r²SCAN+rVV10 shifted to the HSE06 gap predicts that RbHgUCl6 (space group P-31c) has a calculated excess of the optical onset over the energy gap of 0.03 eV, a photon energy hν at the 10 per micron onset of direct absorption of 1.60 eV, a direct contribution to the absorption coefficient at 589 nm of 5.0 per μm and an ideal solar conversion efficiency of a 0.5 micron thick PV cell without phonon-assisted absorption of 26.1 %.

r²SCAN shifted to the HSE06 gap predicts that BaPt2P3 (space group P21/c) has a calculated excess of the optical onset over the energy gap of 0.41 eV, a photon energy hν at the 10 per micron onset of direct absorption of 1.05 eV, a direct contribution to the absorption coefficient at 589 nm of 32 per μm and an ideal solar conversion efficiency of a 0.5 micron thick PV cell without phonon-assisted absorption of 10.0 %.

r²SCAN shifted to the HSE06 gap+SOC gives Hf2Ni2InBi (space group I-42d) a calculated excess of the optical onset over the energy gap of 0.47 eV, a photon energy hν at the 10 per micron onset of direct absorption of 1.23 eV, a direct contribution to the absorption coefficient at 589 nm of 46 per μm and an ideal solar conversion efficiency of a 0.5 micron thick PV cell without phonon-assisted absorption of 4.2 %.

r²SCAN+rVV10 shifted to the HSE06 gap predicts that ZrSnSe4 (space group Imm2) has a calculated excess of the optical onset over the energy gap of 0.55 eV, a photon energy hν at the 10 per micron onset of direct absorption of 2.00 eV, a direct contribution to the absorption coefficient at 589 nm of 12 per μm and an ideal solar conversion efficiency of a 0.5 micron thick PV cell without phonon-assisted absorption of 17.9 %.

r²SCAN shifted to the HSE06 gap gives CoSc7Cl12 (space group R-3) a calculated excess of the optical onset over the energy gap of 0.03 eV, a photon energy hν at the 10 per micron onset of direct absorption of 0.79 eV, a direct contribution to the absorption coefficient at 589 nm of 20 per μm and an ideal solar conversion efficiency of a 0.5 micron thick PV cell without phonon-assisted absorption of 14.4 %.

r²SCAN+rVV10 shifted to the HSE06 gap predicts that AgAtCl2 (space group C2/m) has a calculated excess of the optical onset over the energy gap of 0.19 eV, a photon energy hν at the 10 per micron onset of direct absorption of 2.96 eV, a direct contribution to the absorption coefficient at 589 nm of 3.2 per μm and an ideal solar conversion efficiency of a 0.5 micron thick PV cell without phonon-assisted absorption of 24.8 %.

r²SCAN shifted to the HSE06 gap gives PmZnSbO (space group P4/nmm) (remark: 4f levels left out) a calculated excess of the optical onset over the energy gap of 1.66 eV, a photon energy hν at the 10 per micron onset of direct absorption of 2.74 eV, a direct contribution to the absorption coefficient at 589 nm of 0.25 per μm and an ideal solar conversion efficiency of a 0.5 micron thick PV cell without phonon-assisted absorption of 4.7 %.

r²SCAN shifted to the HSE06 gap predicts that Ag7S2BrCl2 (space group Imm2) has a calculated excess of the optical onset over the energy gap of 0.89 eV, a photon energy hν at the 10 per micron onset of direct absorption of 3.47 eV, a direct contribution to the absorption coefficient at 589 nm of 0.00 per μm and an ideal solar conversion efficiency of a 0.5 micron thick PV cell without phonon-assisted absorption of 7.8 %.

r²SCAN+rVV10 shifted to the HSE06 gap gives indium(III) selenide (In2Se3) (space group C2/m) a calculated excess of the optical onset over the energy gap of 0.21 eV, a photon energy hν at the 10 per micron onset of direct absorption of 2.08 eV, a direct contribution to the absorption coefficient at 589 nm of 10 per μm and an ideal solar conversion efficiency of a 0.5 micron thick PV cell without phonon-assisted absorption of 25.8 %.

r²SCAN+rVV10 shifted to the HSE06 gap gives InSe2 (space group C2/m) a calculated excess of the optical onset over the energy gap of 0.82 eV, a photon energy hν at the 10 per micron onset of direct absorption of 1.94 eV, a direct contribution to the absorption coefficient at 589 nm of 14 per μm and an ideal solar conversion efficiency of a 0.5 micron thick PV cell without phonon-assisted absorption of 13.1 %.

r²SCAN+rVV10 shifted to the HSE06 gap predicts that orthorhombic iodine has a calculated excess of the optical onset over the energy gap of 0.44 eV, a photon energy hν at the 10 per micron onset of direct absorption of 2.16 eV, a direct contribution to the absorption coefficient at 589 nm of 0.80 per μm and an ideal solar conversion efficiency of a 0.5 micron thick PV cell without phonon-assisted absorption of 15.6 %.

r²SCAN+rVV10 shifted to the HSE06 gap gives Sb2SeS2 (space group R-3m) a calculated excess of the optical onset over the energy gap of 0.35 eV, a photon energy hν at the 10 per micron onset of direct absorption of 1.60 eV, a direct contribution to the absorption coefficient at 589 nm of 40 per μm and an ideal solar conversion efficiency of a 0.5 micron thick PV cell without phonon-assisted absorption of 23.0 %.

r²SCAN shifted to the HSE06 gap predicts that LiCe2CuO2Te2 (space group P-4m2) has a calculated excess of the optical onset over the energy gap of 0.21 eV, a photon energy hν at the 10 per micron onset of direct absorption of 3.46 eV, a direct contribution to the absorption coefficient at 589 nm of 0.00 per μm and an ideal solar conversion efficiency of a 0.5 micron thick PV cell without phonon-assisted absorption of 6.4 %.

r²SCAN shifted to the HSE06 gap gives Sr2CuO3 (space group Immm) a calculated excess of the optical onset over the energy gap of 0.33 eV, a photon energy hν at the 10 per micron onset of direct absorption of 3.45 eV, a direct contribution to the absorption coefficient at 589 nm of 0.00 per μm and an ideal solar conversion efficiency of a 0.5 micron thick PV cell without phonon-assisted absorption of 1.3 %.

r²SCAN shifted to the HSE06 gap gives BaSrPdO3 (space group Imm2) a calculated excess of the optical onset over the energy gap of 0.63 eV, a photon energy hν at the 10 per micron onset of direct absorption of 3.53 eV, a direct contribution to the absorption coefficient at 589 nm of 0.00 per μm and an ideal solar conversion efficiency of a 0.5 micron thick PV cell without phonon-assisted absorption of 7.4 %.

r²SCAN shifted to the HSE06 gap predicts that Ba3ReO5Cl2 (space group Cmcm) has a calculated excess of the optical onset over the energy gap of 0.06 eV, a photon energy hν at the 10 per micron onset of direct absorption of 5.66 eV, a direct contribution to the absorption coefficient at 589 nm of 0.00 per μm and an ideal solar conversion efficiency of a 0.5 micron thick PV cell without phonon-assisted absorption of 4.2 %.

r²SCAN+rVV10 shifted to the HSE06 gap predicts that HgPSeS2 (space group P-1) has a calculated excess of the optical onset over the energy gap of 0.40 eV, a photon energy hν at the 10 per micron onset of direct absorption of 3.28 eV, a direct contribution to the absorption coefficient at 589 nm of 0.00 per μm and an ideal solar conversion efficiency of a 0.5 micron thick PV cell without phonon-assisted absorption of 6.6 %.

r²SCAN+U shifted to the HSE06 gap predicts that CuMgMn3O8 (space group Cm) has a calculated excess of the optical onset over the energy gap of 0.36 eV, a photon energy hν at the 10 per micron onset of direct absorption of 4.11 eV, a direct contribution to the absorption coefficient at 589 nm of 0.00 per μm and an ideal solar conversion efficiency of a 0.5 micron thick PV cell without phonon-assisted absorption of 6.5 %.

r²SCAN+rVV10 shifted to the HSE06 gap gives C28H28Cu2I2N6S2 (space group P-1) a calculated excess of the optical onset over the energy gap of 0.06 eV, a photon energy hν at the 10 per micron onset of direct absorption of 2.97 eV, a direct contribution to the absorption coefficient at 589 nm of 0.00 per μm and an ideal solar conversion efficiency of a 0.5 micron thick PV cell without phonon-assisted absorption of 7.7 %.

r²SCAN+rVV10 shifted to the HSE06 gap gives Rb2KAg3Bi2 (space group R-3m) a calculated excess of the optical onset over the energy gap of 0.26 eV, a photon energy hν at the 10 per micron onset of direct absorption of 2.17 eV, a direct contribution to the absorption coefficient at 589 nm of 7.3 per μm and an ideal solar conversion efficiency of a 0.5 micron thick PV cell without phonon-assisted absorption of 22.0 %.

r²SCAN shifted to the HSE06 gap+SOC gives Bi3ScS6 (space group R-3) a calculated excess of the optical onset over the energy gap of 0.07 eV, a photon energy hν at the 10 per micron onset of direct absorption of 2.17 eV, a direct contribution to the absorption coefficient at 589 nm of 7.0 per μm and an ideal solar conversion efficiency of a 0.5 micron thick PV cell without phonon-assisted absorption of 24.1 %.

r²SCAN shifted to the HSE06 gap predicts that Sr2InIO6 (space group C2/m) has a calculated excess of the optical onset over the energy gap of 0.82 eV, a photon energy hν at the 10 per micron onset of direct absorption of 2.84 eV, a direct contribution to the absorption coefficient at 589 nm of 0.00 per μm and an ideal solar conversion efficiency of a 0.5 micron thick PV cell without phonon-assisted absorption of 5.2 %.

r²SCAN+rVV10 shifted to the HSE06 gap gives Cs2NaGaP2 (space group Ibam) a calculated excess of the optical onset over the energy gap of 0.21 eV, a photon energy hν at the 10 per micron onset of direct absorption of 2.82 eV, a direct contribution to the absorption coefficient at 589 nm of 0.00 per μm and an ideal solar conversion efficiency of a 0.5 micron thick PV cell without phonon-assisted absorption of 13.6 %.

r²SCAN shifted to the HSE06 gap+SOC predicts that NaBeScTe3 (space group Cmcm) has a calculated excess of the optical onset over the energy gap of 0.17 eV, a photon energy hν at the 10 per micron onset of direct absorption of 2.07 eV, a direct contribution to the absorption coefficient at 589 nm of 11 per μm and an ideal solar conversion efficiency of a 0.5 micron thick PV cell without phonon-assisted absorption of 27.7 %.